Calculations on the K + Pt system (two neutral atoms in free space) (lowest electronic state found, classical scattering by the repulsive part of the potential, by centre-of-mass energy) with scalar-relativistic r2SCAN (remark: not checked against measurements) yield a momentum-transfer cross section (at 100 eV) of 4.22 Å², a momentum-transfer cross section (at 300 eV) of 2.69 Å², a momentum-transfer cross section (at 1000 eV) of 1.50 Å² and a momentum-transfer cross section (at 3000 eV) of 0.782 Å².
Calculations on an isolated pair of neutral N and Mo atoms (lowest electronic state found, classical scattering by the repulsive part of the potential, by centre-of-mass energy) with scalar-relativistic PBE0 (remark: not checked against measurements) yield a momentum-transfer cross section (at 100 eV) of 2.43 Å², a momentum-transfer cross section (at 300 eV) of 1.52 Å², a momentum-transfer cross section (at 1000 eV) of 0.740 Å² and a momentum-transfer cross section (at 3000 eV) of 0.329 Å².
With scalar-relativistic MP2, we obtain for the F + Cs system (two neutral atoms in free space) (lowest electronic state found, classical scattering by the repulsive part of the potential, by centre-of-mass energy) (remark: not checked against measurements) a momentum-transfer cross section (at 100 eV) of 3.28 Å², a momentum-transfer cross section (at 300 eV) of 2.04 Å², a momentum-transfer cross section (at 1000 eV) of 1.00 Å² and a momentum-transfer cross section (at 3000 eV) of 0.464 Å².
Calculations on the Sb + Hg system (two neutral atoms in free space) (lowest electronic state found, classical scattering by the repulsive part of the potential, by centre-of-mass energy) with scalar-relativistic Hartree-Fock (remark: not checked against measurements) yield a momentum-transfer cross section (at 100 eV) of 5.93 Å², a momentum-transfer cross section (at 300 eV) of 3.93 Å², a momentum-transfer cross section (at 1000 eV) of 2.27 Å² and a momentum-transfer cross section (at 3000 eV) of 1.27 Å².
Calculations on the Ga + Lu system (two neutral atoms in free space) (lowest electronic state found, classical scattering by the repulsive part of the potential, by centre-of-mass energy) with scalar-relativistic CCSD(T) (remark: not checked against measurements; less sure, as one determinant describes the pair poorly) yield a momentum-transfer cross section (at 100 eV) of 4.47 Å².
With scalar-relativistic r2SCAN, we obtain for the Ca + Xe system (two neutral atoms in free space) (lowest electronic state found, classical scattering by the repulsive part of the potential, by centre-of-mass energy) (remark: not checked against measurements) a momentum-transfer cross section (at 100 eV) of 5.29 Å², a momentum-transfer cross section (at 300 eV) of 3.04 Å², a momentum-transfer cross section (at 1000 eV) of 1.48 Å² and a momentum-transfer cross section (at 3000 eV) of 0.734 Å².
With scalar-relativistic PBE0, we obtain for an isolated pair of neutral Rh and Pd atoms (lowest electronic state found, classical scattering by the repulsive part of the potential, by centre-of-mass energy) (remark: not checked against measurements) a momentum-transfer cross section (at 100 eV) of 4.74 Å², a momentum-transfer cross section (at 300 eV) of 3.09 Å², a momentum-transfer cross section (at 1000 eV) of 1.81 Å² and a momentum-transfer cross section (at 3000 eV) of 1.00 Å².
Calculations on the Ca + Cr system (two neutral atoms in free space) (lowest electronic state found, classical scattering by the repulsive part of the potential, by centre-of-mass energy) with scalar-relativistic PBE0 (remark: not checked against measurements) yield a momentum-transfer cross section (at 100 eV) of 3.15 Å², a momentum-transfer cross section (at 300 eV) of 1.84 Å², a momentum-transfer cross section (at 1000 eV) of 0.967 Å² and a momentum-transfer cross section (at 3000 eV) of 0.457 Å².